Calculated properties

r2SCAN meta-GGA run on CoPtCuGa (space group F-43m) finished: magnetic moment = 0.00 μB/atom